DFT results

vapor-phase elimination of atomic F from TiF$_3$(NH$_3$) to give TiF$_2$(NH$_3$) by B2GP-PLYP-D3(BJ)//ωB97X-D3(BJ) (remark: not checked against measurements) → BDE(0 K) 6.14 eV
vapor-phase elimination of atomic Cl from GeHF$_2$Cl to give GeHF$_2$ by CCSD(T)//ωB97X-D3(BJ) (remark: not checked against measurements) → BDE(0 K) 4.17 eV
gas-phase dissociation SnCl3(NMe2) → SnCl2(NMe2) + Cl by ωB97M-V//ωB97X-D3(BJ) (remark: not checked against measurements) → BDE(0 K) 3.29 eV
gas-phase dissociation SiF3(OEt) → SiF3 + OEt by B2GP-PLYP-D3(BJ)//ωB97X-D3(BJ) (remark: not checked against measurements; a structure keeps a stray imaginary mode) → BDE(0 K) 5.38 eV
gas-phase dissociation Mo(NtBu)(OH)2 → Mo(OH)2 + NtBu by ωB97M-V//ωB97X-D3(BJ) (remark: not checked against measurements; a ground state's spin is unsure) → BDE(0 K) 4.74 eV
vapor-phase elimination of atomic Cl from AsCl$_2$(NCO) to give AsCl(NCO) by CCSD(T)//ωB97X-D3(BJ) (remark: not checked against measurements) → BDE(0 K) 3.17 eV
vapor-phase elimination of atomic H from HSCH$_2$CH$_2$SH to give HSCHCH$_2$SH, parent molecule: 1,2-ethanedithiol by r²SCAN-D4//ωB97X-D3(BJ) (remark: not checked against measurements) → BDE(0 K) 3.68 eV
vapor-phase elimination of atomic F from ZrF$_4$(AsH$_3$) to give ZrF$_3$(AsH$_3$) by ωB97M-V//ωB97X-D3(BJ) (remark: not checked against measurements) → BDE(0 K) 6.74 eV
gas-phase dissociation GeMe3(dmae) → GeMe3 + dmae, dmae: 2-dimethylaminoethoxo by ωB97M-V//ωB97X-D3(BJ) (remark: not checked against measurements) → BDE(0 K) 4.01 eV
vapor-phase elimination of atomic H from GeH$_3$(NiPr$_2$) to give GeH$_2$(NiPr$_2$) by PBE0-D3(BJ)//ωB97X-D3(BJ) (remark: not checked against measurements) → BDE(0 K) 3.17 eV
gas-phase dissociation V(O)Me → VO + CH3 by ωB97M-V//ωB97X-D3(BJ) (remark: not checked against measurements) → BDE(0 K) 2.41 eV
unimolecular gas-phase decomposition of MoBr(CO)$_2$ to MoBr(CO) + CO by CCSD(T)//ωB97X-D3(BJ) (remark: not checked against measurements; a ground state's spin is unsure) → BDE(0 K) 1.23 eV